Q: What does rev-vdW-DF2 give for orthorhombic IrSbS(100) (space group Pmn2<sub>1</sub>, no. 31) (9.6 Å film)?
A: The work function is 5.24 eV.

Task: estimate the MACE-MPA-0 (machine-learned potential) result for hexagonal TaNbC<sub>2</sub>(11-20) (space group P-6m2, no. 187) (4.6 Å film).
Answer: surface energy 2.31 J/m²

Task: estimate the GGA-PBEsol result for trigonal MnZnS<sub>2</sub>(11-20) (space group P3m1, no. 156) (5.8 Å film) (remark: not the ground state).
Answer: ionization potential 4.99 eV

Task: estimate the revPBE result for orthorhombic HfTi<sub>3</sub>(100) (space group Imm2, no. 44) (7.5 Å film) (remark: doubtful: it includes the strain energy of another functional's geometry).
Answer: surface energy 1.84 J/m²

Q: What does GGA-PBE give for rhombohedral Na<sub>2</sub>HfWO<sub>6</sub> (space group R-3, no. 148)?
A: The theoretical band gap is 2.38 eV.

Q: What does GGA-PBE give for L12 Ni<sub>3</sub>Pd(111) (space group Pm-3m, no. 221) (6.3 Å film)?
A: The work function is 5.02 eV.

Q: What does GGA-PBE give for the point defect Bi<sub>Sn</sub> in rock salt SnSe (1 in 16)?
A: The lattice constant a is 6.062 Å, the mean distance from the doped site to its 6 nearest neighbours is 3.019 Å and the change in volume per atom is 1.423 %.

Q: What does GGA-PBE give for orthorhombic KO<sub>4</sub>Cl(001) (3.7 Å film)?
A: The ionization potential is 7.26 eV.